Cd3Se2S (space group Cc) by GW (G0W0 from r2SCAN) => calculated energy band gap 1.89 eV
Li3Ce3PaSe8 (space group R-3m) by r2SCAN+rVV10 => magnitude of the Ce spin magnetic moment with spin-orbit coupling 1.00 μB, magnitude of the Pa spin magnetic moment with spin-orbit coupling 0.83 μB, total spin moment (SOC included) 3.90 μB per formula unit
Sr3Mn2Sn7 (space group Cmmm) by r2SCAN => calculated energy band gap 0.00 eV
Pb2Se5 (space group P1) by r2SCAN+rVV10 => electron effective mass 0.32 m0
Zr2Cu2Ga3 (space group Cmcm) by r2SCAN => mean ε2 over 800–2500 nm (interband only, no Drude term) 38
Ba2In5Ga3 (space group P-4m2) by r2SCAN => V/N 27.2 Å^3/atom
hafnium tetraiodide (space group C2/c) by r2SCAN+rVV10 shifted to the HSE06 gap => static index of refraction (electronic only) 2.29, ε_∞ 5.26, refractive index at 589 nm 2.48, long-wavelength birefringence 0.061, double refraction for 589 nm light 0.084, Abbe number (ν_d) 8.0
W2CoPt (space group I4/mmm) by r2SCAN => L* 81, CIELAB a* 4, yellowness (b*) 0.00, CIELAB chroma C* 4
Ir2PdZn9 (space group P4/mmm) by r2SCAN => width of the hyperbolic frequency range 0.00 eV, mean ε2 over 800–2500 nm (interband only, no Drude term) 50
Mg2Au2Ga3 (space group C2/m) by r2SCAN => reflectance at 450 nm 67 %, reflectance at 550 nm 68 %, reflectance at 633 nm 67 %, reflectance at 650 nm 67 %
ZrZn2Al5 (space group I4/mmm) by r2SCAN => unsigned quadrupole coupling constant (QCC) of Zn 3.06 MHz, frequency of the uppermost Zn NQR line 0.918 MHz
NaSr3BiO6 (space group R-3c) by r2SCAN => average net Bader charge per Na atom 0.86 e, average net Bader charge per Sr atom 1.60 e, average net Bader charge per Bi atom 2.48 e, average net Bader charge per O atom -1.36 e
Fe2Si (space group Cmcm) by r2SCAN => imaginary dielectric function ε_2 (interband only) at 3 eV 14, imaginary dielectric function ε_2 (interband only) at 5 eV 8.4
Ac3Ni2GaO9 (space group P-3m1) by r2SCAN+U => V/N 12.0 Å^3/atom
CaMg4Cu2 (space group P42/mnm) by r2SCAN => unscreened Drude plasma energy 5.38 eV, minimum principal-axis bare plasma energy ħω_p,min 4.95 eV, lowest plasmon energy 10.46 eV, localised surface plasmon Q factor (−ε_1/ε_2) for 633 nm light 1.6, α_s (opaque sample) 20 %, luminous transmittance T_lum for a 10 nm thin film 31 %
Ti4VZn5 (space group Pmmm) by r2SCAN => Ti 3d electron count per atom (filled states) 3.2, mean energy of the filled titanium 3d states measured from the Fermi level -1.44 eV, V 3d electron count per atom (filled states) 4.1, mean energy of the filled vanadium 3d states measured from the Fermi level -1.50 eV, Zn 3d electron count per atom (filled states) 9.9, mean energy of the filled zinc 3d states measured from the Fermi level -7.22 eV